Calculated properties

With r²SCAN+D4, we obtain for (C2H6SBr)2(TeBr6) (No. 14) a formation energy from the elements of -0.23 eV atom⁻¹. Calculations on Ca2Rh3As (R-3m) with DFT (PBEsol) yield a logarithmically averaged phonon energy ħω_log of 14.8 meV, a λ_L (clean limit) of 63 nm, a clean-limit coherence length of 1226 nm and a λ × mean-squared phonon energy of 108 meV². With DFT (r2SCAN), we obtain for Na5ReO6 (No. 12) a density ρ of 4.65 g cm⁻³, an E_compound − E_competing phases of -115 meV atom⁻¹ and a cohesive energy per atom of 4.41 eV atom⁻¹. With hybrid DFT (HSE06), we obtain for Na2LiBO3 (No. 11) a calculated smallest direct gap of 5.56 eV. Calculations on BaGd2CoO5 (No. 71) with r²SCAN+U yield a density ρ of 7.64 g cm⁻³. Calculations on K2Ni2CoF9 (P4/nmm) with r²SCAN+U fit to orders yield a magnon bandwidth W from a fit to the energies of magnetic configurations of 119 meV, a Weiss temperature θ from a fit to spin-configuration energies of -409 K, a spin-wave velocity v_sw from exchange constants fitted to different magnetic orders of 19.1 km/s and a MFA antiferromagnetic transition temperature T_N by energy-mapping analysis of 441 K. Calculations on CoI2 (No. 33) with r²SCAN+U+rVV10 yield a largest altermagnetic splitting between spin-up and spin-down bands of 0.16 eV, an average altermagnetic spin splitting of 0.019 eV and an energy of the lowest non-altermagnetic order relative to the lowest altermagnetic order of 7.7 meV per magnetic atom. With DFT (r2SCAN), we obtain for Rh2PdH5 (No. 156) a Bader charge on H of -0.14 e. With DD-r²SCANH with spin-orbit coupling, we obtain for CsBrO4 (I41/amd) a DD-r²SCANH direct–fundamental gap difference E_g,dir − E_g of 0.00 eV. With r²SCAN+rVV10, we obtain for Cs2NaIrI6 (No. 225) an atomic volume of 38.7 A^3/atom. Calculations on CrNbVO6 (No. 102) with PBE+U yield an atomic volume of 10.8 A^3/atom. Calculations on V2F5 (No. 15) with r²SCAN+U yield an atomic volume of 12.6 A^3/atom.